Simulation summary

When an O atom (bonded to 2 In and 1 Ga at 1.88 to 2.16 Å) in reduced-density amorphous InGaZnO4 (ρ = 5.53 g cm⁻³) (undefected host, quenched structure no. 3) is calculated with r2SCAN (remark: such values missed their lab check; a learned potential made the glass), the C_Q(¹⁷O) is 4.79 MHz and the EFG tensor asymmetry is 0.27.